We ran r2SCAN+rVV10 on Bi3SBr7 in P3m1 and found that its 6s orbital population per Bi atom (occupied states) is 2.0, its mean energy of the filled bismuth 6s states measured from the valence band edge is -9.37 eV, its 6p orbital population per Bi atom (occupied states) is 2.1, its 3p orbital population per S atom (occupied states) is 4.6, its mean energy of the filled sulfur 3p states measured from the valence band edge is -1.61 eV and its 4p orbital population per Br atom (occupied states) is 5.3.
When CoNiRh4 in No. 12 is calculated with r²SCAN, the mean Bader charge on cobalt atoms is 0.43 e, the mean Bader charge on nickel atoms is 0.16 e and the mean Bader charge on rhodium atoms is -0.15 e.
We ran r2SCAN+rVV10 shifted to the HSE06 gap on Br4I2NpTl2 in No. 12 and found that its refractive index along the b axis at 589 nm is 2.17, its n at 589 nm along the indicatrix axis 7° from the crystallographic c axis is 2.21 and its refractive index at 589 nm nearly parallel to a* is 2.23.
When Bi-2223 (Bi2Ca2Cu3O10Sr2) is calculated with r2SCAN+U, the size of the spin moment per copper atom with spin-orbit interaction included is 0.51 μ_B.